Relaxed structures from a DFT study of Cu on Cd's site in CdTe (F-43m)

They can include metastable forms and reference structures, such as a clean host or a free molecule. Learned potentials proposed many of the starting structures, and made any amorphous part.

A periodic cell (Cd107CuTe108, charge -1), relaxed in HSE06:
216
Lattice="0 0 19.6721 0 19.6724 0 -19.6724 0 0" pbc="T T T"
Cd -13.138 0 0
Cd -6.534 0 0
Cu 0.001 -0.002 0.001
Cd -16.46 3.212 0.045
Cd -9.836 3.273 0
Cd -13.131 6.542 0.004
Cd 0 6.534 0
Cd -16.399 9.836 0
Cd -9.836 9.836 0
Cd -3.273 9.836 0
Cd -6.542 13.131 0.004
Cd 0 13.138 0
Cd -9.836 16.4 0
Cd -3.213 16.46 0.045
Te -18.15 1.522 1.522
Te -1.524 18.149 1.523
Te -11.48 1.637 1.638
Te -4.899 1.636 1.637
Te -14.775 4.897 1.629
Te -8.193 4.914 1.639
Te -1.636 4.899 1.637
Te -18.034 8.192 1.638
Te -11.48 8.192 1.635
Te -4.914 8.193 1.639
Te -14.758 11.479 1.639
Te -8.192 11.48 1.636
Te -1.637 11.48 1.638
Te -18.036 14.773 1.637
Te -11.479 14.758 1.639
Te -4.897 14.775 1.629
Te -14.773 18.036 1.636
Te -8.192 18.035 1.638
Cd -16.46 0.046 3.212
Cd -19.627 3.212 3.212
Cd -0.046 16.46 3.212
Cd -3.213 19.628 3.212
Cd -9.836 0 3.273
Cd -13.129 3.276 3.275
Cd -6.541 3.266 3.266
Cd -16.397 6.544 3.275
Cd -3.266 6.541 3.266
Cd -9.836 6.554 3.274
Cd -13.119 9.836 3.274
Cd -6.554 9.836 3.274
Cd 0 9.836 3.273
Cd -16.407 13.132 3.265
Cd -9.836 13.119 3.274
Cd -3.276 13.129 3.275
Cd -13.132 16.407 3.265
Cd -6.544 16.397 3.275
Te -14.775 1.629 4.897
Te -8.193 1.639 4.914
Te -1.636 1.637 4.9
Te -18.043 4.897 4.897
Te -11.478 4.915 4.915
Te -4.916 4.916 4.916
Te -14.757 8.194 4.915
Te -8.196 8.196 4.916
Te -1.639 8.193 4.914
Te -18.033 11.479 4.914
Te -11.476 11.476 4.916
Te -4.915 11.478 4.915
Te -14.757 14.757 4.916
Te -8.194 14.757 4.915
Te -1.629 14.775 4.897
Te -18.036 18.036 4.899
Te -11.479 18.033 4.914
Te -4.897 18.043 4.897
Cd -13.131 0.004 6.541
Cd 0 0 6.534
Cd -16.397 3.276 6.543
Cd -3.266 3.266 6.541
Cd -19.668 6.542 6.542
Cd -0.004 13.131 6.542
Cd -16.407 16.407 6.541
Cd -3.276 16.397 6.543
Cd -6.542 19.669 6.542
Cd -9.836 3.274 6.553
Cd -13.118 6.555 6.554
Cd -6.553 6.553 6.553
Cd -16.398 9.836 6.553
Cd -9.836 9.836 6.555
Cd -3.274 9.836 6.553
Cd -13.119 13.12 6.553
Cd -6.555 13.118 6.554
Cd -9.836 16.398 6.553
Te -18.035 1.637 8.192
Te -11.48 1.635 8.192
Te -4.914 1.639 8.194
Te -14.757 4.915 8.194
Te -8.196 4.915 8.196
Te -1.639 4.914 8.194
Te -18.037 8.192 8.192
Te -11.476 8.196 8.196
Te -4.916 8.196 8.196
Te -14.756 11.476 8.196
Te -8.196 11.476 8.196
Te -1.635 11.48 8.192
Te -18.033 14.758 8.193
Te -11.476 14.756 8.196
Te -4.914 14.757 8.194
Te -14.758 18.033 8.193
Te -8.192 18.037 8.192
Te -1.637 18.035 8.192
Cd -16.4 0 9.836
Cd -9.836 0 9.836
Cd -3.273 0 9.836
Cd -13.119 3.274 9.836
Cd -6.553 3.274 9.836
Cd 0 3.273 9.836
Cd -16.398 6.554 9.836
Cd -9.836 6.555 9.836
Cd -3.274 6.553 9.836
Cd -13.118 9.836 9.836
Cd -6.555 9.836 9.836
Cd 0 9.836 9.836
Cd -16.398 13.119 9.836
Cd -9.836 13.118 9.836
Cd -3.274 13.119 9.836
Cd -13.119 16.398 9.836
Cd -6.553 16.398 9.836
Cd 0 16.4 9.836
Te -14.758 1.639 11.479
Te -8.191 1.635 11.481
Te -1.637 1.637 11.481
Te -18.033 4.914 11.479
Te -11.476 4.915 11.476
Te -4.914 4.914 11.479
Te -14.756 8.196 11.476
Te -8.196 8.196 11.477
Te -1.635 8.191 11.481
Te -18.037 11.48 11.48
Te -11.476 11.476 11.476
Te -4.915 11.476 11.476
Te -14.757 14.758 11.478
Te -8.196 14.756 11.476
Te -1.639 14.758 11.479
Te -18.035 18.035 11.48
Te -11.48 18.037 11.48
Te -4.914 18.033 11.479
Cd -6.541 0.004 13.131
Cd 0 0 13.138
Cd -16.406 3.266 13.131
Cd -9.836 3.274 13.119
Cd -3.275 3.275 13.129
Cd -0.004 6.541 13.131
Cd -13.119 6.553 13.119
Cd -6.554 6.554 13.118
Cd -16.398 9.836 13.119
Cd -9.836 9.836 13.117
Cd -3.274 9.836 13.119
Cd -19.669 13.131 13.13
Cd -13.118 13.118 13.118
Cd -6.553 13.119 13.119
Cd -16.397 16.397 13.129
Cd -9.836 16.398 13.119
Cd -3.266 16.406 13.131
Cd -13.131 19.669 13.13
Te -18.035 1.636 14.773
Te -11.478 1.639 14.758
Te -4.896 1.628 14.776
Te -14.756 4.916 14.756
Te -8.193 4.914 14.758
Te -1.628 4.896 14.776
Te -18.033 8.193 14.758
Te -11.476 8.196 14.757
Te -4.914 8.193 14.758
Te -14.757 11.478 14.758
Te -8.196 11.476 14.757
Te -1.639 11.478 14.758
Te -18.043 14.775 14.775
Te -11.478 14.758 14.758
Te -4.915 14.756 14.756
Te -14.775 18.043 14.775
Te -8.193 18.033 14.758
Te -1.636 18.035 14.773
Cd -9.836 0 16.399
Cd -13.131 3.266 16.406
Cd -6.543 3.275 16.397
Cd -16.406 6.541 16.406
Cd -3.275 6.543 16.397
Cd -9.836 6.553 16.398
Cd -13.119 9.836 16.398
Cd -6.553 9.836 16.398
Cd 0 9.836 16.399
Cd -16.397 13.129 16.396
Cd -9.836 13.119 16.398
Cd -3.266 13.131 16.406
Cd -13.129 16.397 16.396
Cd -6.541 16.406 16.406
Cd -3.211 0.045 16.461
Cd -0.045 3.211 16.461
Cd -19.628 16.46 16.459
Cd -16.46 19.628 16.46
Te -14.773 1.637 18.035
Te -8.191 1.637 18.035
Te -18.035 4.899 18.036
Te -11.478 4.914 18.033
Te -4.896 4.896 18.044
Te -14.758 8.193 18.033
Te -8.191 8.191 18.037
Te -1.637 8.192 18.035
Te -18.035 11.48 18.035
Te -11.48 11.48 18.037
Te -4.914 11.479 18.033
Te -14.775 14.775 18.043
Te -8.193 14.758 18.033
Te -1.637 14.773 18.035
Te -11.48 18.035 18.035
Te -4.899 18.035 18.036
Te -18.15 18.15 18.149
Te -1.52 1.52 18.152
Cd -3.211 3.211 19.627
Cd -16.46 16.46 19.626
Cd -6.541 6.541 19.668
Cd -13.131 13.131 19.668

A periodic cell (Cd107CuTe108, net moment 1 μB), relaxed in HSE06:
216
Lattice="0 0 19.6721 0 19.6724 0 -19.6724 0 0" pbc="T T T"
Cd -16.482 3.216 0.024
Cd -9.836 3.271 0
Cd -13.14 6.532 0.007
Cd -0.006 6.556 0.005
Cd -16.395 9.836 0.001
Cd -9.835 9.84 0.001
Cd -3.278 9.835 -0.002
Cd -19.669 13.115 0.001
Cd -6.528 13.147 0.001
Cd -9.837 16.4 -0.001
Cd -13.132 19.664 0.008
Te -1.465 18.152 1.52
Te -18.186 1.515 1.567
Te -11.482 1.636 1.637
Te -4.892 1.644 1.622
Te -14.798 4.878 1.63
Te -8.192 4.911 1.636
Te -1.64 4.915 1.64
Te -18.033 8.196 1.64
Te -11.482 8.185 1.631
Te -4.919 8.196 1.638
Te -14.751 11.474 1.638
Te -8.183 11.494 1.629
Te -1.638 11.474 1.638
Te -18.026 14.747 1.639
Te -11.479 14.762 1.638
Te -4.862 14.807 1.616
Te -14.78 18.033 1.639
Te -8.19 18.039 1.634
Cd -16.452 0.023 3.236
Cd -3.192 0.019 3.211
Cd -19.651 3.258 3.247
Cd -19.653 16.434 3.239
Cd -9.837 0.001 3.272
Cd -13.129 3.273 3.275
Cd -6.541 3.272 3.267
Cd -16.395 6.552 3.278
Cd -9.835 6.552 3.273
Cd -3.277 6.556 3.274
Cd -13.109 9.834 3.275
Cd -6.556 9.843 3.272
Cd 0.001 9.836 3.278
Cd -16.389 13.112 3.28
Cd -9.831 13.126 3.271
Cd -3.269 13.131 3.267
Cd -13.129 16.402 3.27
Cd -6.533 16.409 3.264
Te -14.78 1.629 4.896
Te -8.189 1.638 4.908
Te -1.626 1.649 4.922
Te -18.037 4.908 4.908
Te -11.48 4.912 4.91
Te -4.918 4.918 4.916
Te -14.752 8.194 4.914
Te -8.196 8.199 4.911
Te -1.64 8.197 4.917
Te -18.031 11.475 4.918
Te -11.468 11.48 4.912
Te -4.912 11.489 4.906
Te -14.751 14.753 4.919
Te -8.181 14.769 4.903
Te -1.623 14.786 4.886
Te -18.026 18.034 4.926
Te -11.479 18.035 4.911
Te -4.862 18.057 4.865
Cd -13.129 0.002 6.541
Cd -6.528 -0.001 6.525
Cd 0 6.551 6.55
Cd -6.554 13.123 6.55
Cd 0.002 13.133 6.539
Cd -9.831 16.401 6.547
Cd -3.269 16.405 6.542
Cd -19.669 -0.001 6.558
Cd -16.394 3.277 6.551
Cd -9.836 3.273 6.55
Cd -3.279 3.281 6.556
Cd -13.115 6.553 6.555
Cd -6.559 6.559 6.554
Cd -16.393 9.834 6.558
Cd -9.835 9.838 6.554
Cd -3.278 9.843 6.551
Cd -13.11 13.116 6.556
Cd -16.389 16.392 6.56
Te -18.031 1.641 8.198
Te -11.481 1.634 8.189
Te -4.918 1.638 8.194
Te -14.755 4.914 8.197
Te -8.2 4.916 8.193
Te -1.64 4.919 8.198
Te -18.034 8.193 8.196
Te -11.475 8.196 8.195
Te -4.918 8.201 8.192
Te -14.751 11.476 8.197
Te -8.194 11.481 8.191
Te -1.635 11.487 8.186
Te -18.031 14.754 8.198
Te -11.468 14.761 8.193
Te -4.912 14.766 8.184
Te -14.751 18.034 8.198
Te -8.183 18.043 8.179
Te -1.638 18.034 8.198
Cd -16.395 -0.001 9.836
Cd -9.835 -0.001 9.832
Cd -3.278 0.002 9.837
Cd -13.117 3.272 9.838
Cd -6.563 3.276 9.836
Cd -0.002 3.277 9.837
Cd -16.396 6.553 9.838
Cd -9.839 6.555 9.837
Cd -3.281 6.56 9.835
Cd -13.115 9.835 9.838
Cd -6.559 9.839 9.834
Cd -0.001 9.84 9.832
Cd -16.393 13.114 9.839
Cd -9.835 13.118 9.835
Cd -3.277 13.121 9.829
Cd -13.109 16.397 9.838
Cd -6.556 16.401 9.829
Cd 0.001 16.394 9.837
Te -14.759 1.636 11.484
Te -8.197 1.634 11.483
Te -1.641 1.641 11.476
Te -18.035 4.913 11.482
Te -11.478 4.913 11.479
Te -4.922 4.918 11.474
Te -14.755 8.194 11.479
Te -8.199 8.197 11.475
Te -1.637 8.195 11.477
Te -18.034 11.477 11.48
Te -11.475 11.478 11.476
Te -4.918 11.481 11.471
Te -14.752 14.758 11.478
Te -8.196 14.762 11.473
Te -1.64 14.755 11.475
Te -18.033 18.033 11.476
Te -11.482 18.041 11.488
Te -4.919 18.035 11.476
Cd -6.545 0.004 13.129
Cd -16.405 3.269 13.126
Cd -9.844 3.271 13.123
Cd -3.283 3.28 13.117
Cd -0.005 6.548 13.124
Cd -13.12 6.552 13.121
Cd -6.563 6.555 13.117
Cd -16.396 9.834 13.119
Cd -9.839 9.836 13.117
Cd -3.281 9.837 13.112
Cd -13.115 13.117 13.119
Cd -6.559 13.119 13.114
Cd 0 13.122 13.121
Cd -16.395 16.395 13.12
Cd -9.835 16.4 13.12
Cd -3.277 16.399 13.116
Cd -13.14 19.665 13.14
Cd -0.006 19.668 13.116
Te -18.053 1.634 14.769
Te -11.489 1.634 14.768
Te -4.897 1.634 14.772
Te -14.763 4.91 14.763
Te -8.2 4.912 14.76
Te -1.641 4.905 14.768
Te -18.035 8.191 14.759
Te -11.478 8.193 14.759
Te -4.922 8.198 14.754
Te -14.755 11.476 14.759
Te -8.2 11.479 14.756
Te -1.64 11.475 14.753
Te -18.037 14.764 14.764
Te -11.48 14.762 14.761
Te -4.918 14.756 14.754
Te -14.798 18.043 14.794
Te -8.192 18.036 14.761
Te -1.64 18.032 14.758
Cd -9.836 0 16.401
Cd -3.213 0.042 16.43
Cd -0.043 3.24 16.432
Cd -13.143 3.261 16.411
Cd -6.547 3.278 16.395
Cd -16.405 6.546 16.403
Cd -9.844 6.549 16.401
Cd -3.283 6.555 16.392
Cd -13.117 9.835 16.4
Cd -6.563 9.837 16.397
Cd -0.002 9.836 16.395
Cd -16.394 13.121 16.395
Cd -9.836 13.122 16.399
Cd -3.279 13.116 16.391
Cd -19.651 16.425 16.414
Cd -13.129 16.398 16.4
Cd -6.541 16.405 16.4
Cd -16.482 19.648 16.456
Te -8.191 1.638 18.034
Te -18.053 4.903 18.039
Te -11.489 4.904 18.038
Te -4.897 4.901 18.038
Te -14.759 8.188 18.037
Te -8.197 8.189 18.038
Te -1.641 8.196 18.031
Te -18.031 11.474 18.031
Te -11.481 11.483 18.038
Te -4.918 11.479 18.034
Te -14.78 14.776 18.043
Te -8.189 14.765 18.035
Te -1.626 14.751 18.023
Te -11.483 18.035 18.036
Te -4.892 18.05 18.028
Te -1.524 1.529 18.143
Te -14.795 1.62 18.052
Te -18.186 18.106 18.157
Cd -3.213 3.242 19.63
Cd -16.452 16.436 19.649
Cu -19.652 0.018 19.654
Cd -6.541 0.002 19.67
Cd -6.545 6.544 19.668
Cd -13.129 13.132 19.67
Cd -3.192 16.462 19.653

A periodic cell (Cd107CuTe108, charge -1), relaxed in HSE06:
216
Lattice="0 0 19.6721 0 19.6724 0 -19.6724 0 0" pbc="T T T"
Cd -13.138 0.001 -0.001
Cd -6.534 0.001 -0.001
Cu 0.002 0.001 -0.001
Cd -16.46 3.214 0.043
Cd -9.836 3.274 -0.001
Cd -13.13 6.543 0.003
Cd 0 6.535 -0.001
Cd -16.4 9.838 -0.001
Cd -9.836 9.837 -0.001
Cd -3.273 9.837 -0.001
Cd -6.542 13.132 0.003
Cd 0 13.139 -0.001
Cd -9.836 16.401 -0.001
Cd -3.212 16.462 0.042
Te -18.149 1.524 1.521
Te -1.523 18.151 1.521
Te -11.48 1.639 1.637
Te -4.9 1.638 1.636
Te -14.775 4.898 1.628
Te -8.193 4.915 1.638
Te -1.636 4.9 1.636
Te -18.035 8.193 1.637
Te -11.48 8.193 1.635
Te -4.914 8.194 1.638
Te -14.758 11.48 1.638
Te -8.192 11.481 1.634
Te -1.637 11.482 1.637
Te -18.036 14.774 1.635
Te -11.479 14.759 1.638
Te -4.897 14.777 1.628
Te -14.773 18.037 1.635
Te -8.192 18.036 1.637
Cd -16.46 0.047 3.211
Cd -19.627 3.213 3.211
Cd -0.045 16.462 3.21
Cd -3.212 19.63 3.21
Cd -9.836 0.001 3.272
Cd -13.129 3.277 3.274
Cd -6.541 3.268 3.265
Cd -16.397 6.545 3.274
Cd -3.266 6.543 3.265
Cd -9.836 6.555 3.273
Cd -13.119 9.838 3.273
Cd -6.553 9.838 3.273
Cd 0 9.838 3.271
Cd -16.406 13.133 3.265
Cd -9.836 13.12 3.273
Cd -3.276 13.131 3.274
Cd -13.131 16.408 3.264
Cd -6.543 16.398 3.274
Te -14.775 1.63 4.896
Te -8.193 1.64 4.914
Te -1.637 1.638 4.899
Te -18.043 4.898 4.896
Te -11.478 4.916 4.914
Te -4.915 4.917 4.915
Te -14.758 8.195 4.914
Te -8.196 8.197 4.915
Te -1.638 8.194 4.913
Te -18.033 11.48 4.913
Te -11.476 11.477 4.915
Te -4.914 11.479 4.914
Te -14.757 14.758 4.914
Te -8.194 14.759 4.914
Te -1.628 14.777 4.896
Te -18.036 18.037 4.898
Te -11.479 18.035 4.913
Te -4.897 18.045 4.896
Cd -13.131 0.005 6.54
Cd 0 0.001 6.533
Cd -16.397 3.277 6.542
Cd -3.266 3.267 6.54
Cd -19.668 6.543 6.54
Cd -0.004 13.132 6.54
Cd -16.407 16.408 6.54
Cd -3.276 16.398 6.541
Cd -6.542 19.669 6.54
Cd -9.836 3.276 6.552
Cd -13.118 6.556 6.553
Cd -6.553 6.555 6.552
Cd -16.399 9.838 6.552
Cd -9.836 9.838 6.553
Cd -3.274 9.838 6.552
Cd -13.119 13.121 6.552
Cd -6.555 13.119 6.553
Cd -9.836 16.4 6.552
Te -18.035 1.639 8.191
Te -11.48 1.636 8.191
Te -4.914 1.64 8.193
Te -14.757 4.916 8.193
Te -8.196 4.917 8.195
Te -1.638 4.915 8.193
Te -18.037 8.193 8.191
Te -11.476 8.197 8.195
Te -4.915 8.197 8.195
Te -14.757 11.477 8.195
Te -8.196 11.477 8.195
Te -1.635 11.481 8.191
Te -18.034 14.759 8.192
Te -11.476 14.758 8.195
Te -4.914 14.759 8.193
Te -14.758 18.035 8.192
Te -8.192 18.038 8.191
Te -1.637 18.036 8.191
Cd -16.4 0.001 9.835
Cd -9.836 0.002 9.835
Cd -3.273 0.001 9.835
Cd -13.119 3.276 9.835
Cd -6.553 3.275 9.835
Cd 0 3.274 9.835
Cd -16.398 6.555 9.835
Cd -9.836 6.556 9.835
Cd -3.274 6.555 9.835
Cd -13.118 9.838 9.835
Cd -6.554 9.837 9.835
Cd 0 9.837 9.835
Cd -16.398 13.121 9.835
Cd -9.836 13.119 9.835
Cd -3.274 13.12 9.835
Cd -13.119 16.4 9.835
Cd -6.553 16.399 9.835
Cd 0 16.401 9.835
Te -14.758 1.64 11.478
Te -8.191 1.636 11.48
Te -1.637 1.638 11.48
Te -18.033 4.915 11.478
Te -11.476 4.917 11.475
Te -4.914 4.915 11.478
Te -14.757 8.197 11.475
Te -8.195 8.197 11.475
Te -1.635 8.192 11.48
Te -18.037 11.482 11.479
Te -11.476 11.477 11.475
Te -4.915 11.477 11.475
Te -14.757 14.759 11.477
Te -8.196 14.757 11.475
Te -1.639 14.759 11.478
Te -18.034 18.036 11.479
Te -11.48 18.038 11.479
Te -4.914 18.034 11.478
Cd -6.541 0.005 13.13
Cd 0 0.001 13.137
Cd -16.406 3.267 13.13
Cd -9.836 3.276 13.118
Cd -3.275 3.276 13.128
Cd -0.004 6.542 13.13
Cd -13.119 6.555 13.118
Cd -6.554 6.556 13.117
Cd -16.398 9.838 13.118
Cd -9.836 9.837 13.116
Cd -3.274 9.837 13.118
Cd -19.668 13.132 13.129
Cd -13.118 13.119 13.116
Cd -6.553 13.12 13.118
Cd -16.397 16.398 13.128
Cd -9.836 16.399 13.117
Cd -3.266 16.408 13.13
Cd -13.13 19.67 13.129
Te -18.035 1.638 14.772
Te -11.478 1.64 14.757
Te -4.896 1.629 14.775
Te -14.756 4.917 14.756
Te -8.193 4.916 14.757
Te -1.628 4.897 14.775
Te -18.033 8.194 14.757
Te -11.476 8.197 14.755
Te -4.914 8.195 14.757
Te -14.757 11.479 14.756
Te -8.196 11.477 14.756
Te -1.638 11.48 14.757
Te -18.043 14.776 14.774
Te -11.478 14.759 14.756
Te -4.915 14.758 14.755
Te -14.775 18.044 14.774
Te -8.193 18.034 14.757
Te -1.636 18.037 14.772
Cd -9.836 0.001 16.398
Cd -13.131 3.267 16.405
Cd -6.543 3.276 16.396
Cd -16.406 6.543 16.405
Cd -3.275 6.544 16.396
Cd -9.836 6.555 16.397
Cd -13.119 9.838 16.397
Cd -6.553 9.837 16.397
Cd 0 9.837 16.399
Cd -16.397 13.13 16.395
Cd -9.836 13.12 16.397
Cd -3.267 13.132 16.405
Cd -13.129 16.398 16.396
Cd -6.541 16.407 16.405
Cd -3.211 0.046 16.46
Cd -0.045 3.213 16.46
Cd -19.628 16.462 16.459
Cd -16.46 19.629 16.458
Te -14.773 1.638 18.034
Te -8.191 1.638 18.034
Te -18.035 4.9 18.035
Te -11.478 4.915 18.032
Te -4.896 4.897 18.043
Te -14.758 8.195 18.032
Te -8.191 8.192 18.036
Te -1.637 8.193 18.034
Te -18.035 11.482 18.034
Te -11.48 11.481 18.036
Te -4.914 11.48 18.033
Te -14.775 14.776 18.042
Te -8.193 14.759 18.032
Te -1.636 14.774 18.034
Te -11.48 18.036 18.034
Te -4.9 18.037 18.034
Te -18.149 18.151 18.148
Te -1.52 1.522 18.15
Cd -3.211 3.212 19.626
Cd -16.46 16.461 19.626
Cd -6.541 6.542 19.667
Cd -13.131 13.132 19.667
